When NH$_2$(ads) on Rh(100) is calculated with r2SCAN+rVV10//rev-vdW-DF2 (remark: the same calculation in rev-vdW-DF2 missed its lab check), the formation energy (against NH3(g) and H2(g)) is -0.93 eV.

When a surface N atom (bonded to 5 Ti, and to Si of the adsorbate; 0.2 Å above the adsorbate-free surface's top heavy atom) beside the adsorbed product of the step SiH2(NEt2)2 → SiH2(NEt2)* + NEt2* on bare (100) face of TiN (adsorbate coverage of 0.86 per nm²) is calculated with r2SCAN+rVV10 (remark: the program warned about the relaxation's electronic state; the product may have lower forms), the shortest bond length N-Ti is 2.23 Å, the longest bond length N-Ti is 2.28 Å and the bond length N-Si (to the adsorbate) is 1.70 Å.